According to r²SCAN, orthorhombic VCoP$_2$ (space group Pmc2$_1$) has an average Bader volume per V atom of 9.1 Å³, an average Bader volume per Co atom of 9.9 Å³ and an average Bader volume per P atom of 15.2 Å³.
At the r²SCAN level, hexagonal ScMgZn$_2$ (space group P6$_3$/mmc) shows an average Bader volume per Sc atom of 13.0 Å³, an average Bader volume per Mg atom of 7.1 Å³ and an average Bader volume per Zn atom of 26.0 Å³.
At the r2SCAN+rVV10 level, rhombohedral CsRbPtH$_2$ (space group R3m) shows an average Bader volume per Cs atom of 39.6 Å³, an average Bader volume per Rb atom of 30.6 Å³, an average Bader volume per Pt atom of 37.3 Å³ and an average Bader volume per H atom of 12.1 Å³.
At the r²SCAN level, cubic Sm$_3$Rh$_4$Ge$_{13}$ (space group Pm$\bar{3}$n) shows an average Bader volume per Sm atom of 17.5 Å³, an average Bader volume per Rh atom of 18.1 Å³ and an average Bader volume per Ge atom of 18.6 Å³.
At the r2SCAN+rVV10 level, triclinic C$_9$H$_{13}$NO$_3$ (space group P$\bar{1}$) shows an average Bader volume per C atom of 7.3 Å³, an average Bader volume per H atom of 5.7 Å³, an average Bader volume per O atom of 16.7 Å³ and an average Bader volume per N atom of 10.6 Å³.
According to r2SCAN+rVV10, monoclinic Tl$_3$CrPu$_2$Se$_6$ (space group C2/m) has an average Bader volume per Tl atom of 30.4 Å³, an average Bader volume per Cr atom of 11.6 Å³, an average Bader volume per Pu atom of 21.5 Å³ and an average Bader volume per Se atom of 30.9 Å³.
At the r²SCAN level, orthorhombic CaZnOSe (space group Pnma) shows an average Bader volume per Ca atom of 13.3 Å³, an average Bader volume per Zn atom of 12.7 Å³, an average Bader volume per O atom of 15.9 Å³ and an average Bader volume per Se atom of 34.1 Å³.
According to r²SCAN, A-type Eu$_2$O$_3$ has an average Bader volume per Eu atom of 15.2 Å³ and an average Bader volume per O atom of 13.8 Å³.